Computed values

NbWMoSi6 (No. 107)
functional: GGA-PBE
calculated energy band gap: 0.00 eV

10H-zinc sulfide (No. 186), -1.2% [0001] uniaxial strain
functional: GGA-PBE
lattice parameter a: 3.859 Å
lattice parameter c: 31.07 Å
crystallographic density D_x: 4.037 g/cm^3
average nearest-neighbor distance: 2.346 Å
shortest Zn–X distance (X in the first shell): 2.345 Å
maximum first-shell Zn–neighbour separation r_max: 2.356 Å
measured: unstrained ZnS (wurtzite 10H, P63mc): a = 3.824, c = 31.2 Å; unstrained ZnS (wurtzite, P63mc): density 4.0859 g/cm³ (298 K, X-ray diffraction)

BaSrFeBiO6 (No. 216), +1% [110] uniaxial strain
functional: HSE03
remark: not the ground state
net spin moment: 0.31 Bohr magnetons per atom

TlGaBi2 (P4/mmm)
functional: PET-OMAD-S (machine-learned potential)
remark: without LO-TO splitting
highest optical phonon frequency at Γ: 85 cm-1